## FeRhPd₂ intermetallic (space group P4mm)
r2SCAN results
atomic volume: 14.2 Å³ per atom

## BaCaCdBi₂ intermetallic (space group Cmc2₁)
r2SCAN+rVV10 results
atomic volume: 34.4 Å³ per atom

## Mg₃PdCu₂ intermetallic (space group P4/mmm)
r2SCAN results
atomic volume: 15.4 Å³ per atom

## CeCm₄O₁₀ (space group I4/mmm)
r2SCAN results
atomic volume: 13.3 Å³ per atom

## Y₅GeS₅ (space group C2/m)
r2SCAN results
atomic volume: 24.0 Å³ per atom

## Ca₂Zn₃Sn intermetallic (space group Fmmm)
r2SCAN results
atomic volume: 22.5 Å³ per atom

## rubidium neptunium oxide RbNp₃O₉ (space group Pm)
r2SCAN results
atomic volume: 17.7 Å³ per atom

## rubidium strontium vanadium fluoride Rb₂SrV₃F₁₂ (space group C2/m)
r2SCAN+U results
atomic volume: 16.1 Å³ per atom

## holmium copper silicide Ho₃Cu₄Si₄ (space group Immm)
r2SCAN results
atomic volume: 16.4 Å³ per atom

## La2CuGe3 (space group P-6m2)
r2SCAN results
atomic volume: 22.9 Å³ per atom

## Be₂RbPH₂ (space group Cmcm)
r2SCAN results
atomic volume: 16.2 Å³ per atom

## YZr₃ intermetallic (space group Pmmn)
r2SCAN results
atomic volume: 25.4 Å³ per atom